{"compound": "bare Mo(110) versus methylated amorphous SiO2 (a model of SiOCH), with 2.8 Si-CH3 and 1.4 OH per nm²", "system": "initial uptake of MoCl5 after the inhibitor pyridine (100 Pa; a full layer wherever it stays), precursor at 10 Pa", "method": "transition-state theory on r2SCAN+rVV10 (no better than guessing on published processes)", "remark": "this method missed its lab check on sticking probabilities; first steps on ideal surfaces, not a film's selectivity; one patch of a glass that a learned potential made; the slab may have a lower form; this approach missed its lab check on selectivity; uptake on Mo(110) may be too high", "lg of the substrate-to-substrate uptake rate ratio, Mo(110) divided by SiOCH, T = 250 °C": 3.3, "lg of the substrate-to-substrate uptake rate ratio, Mo(110) divided by SiOCH, T = 400 °C": 3.7}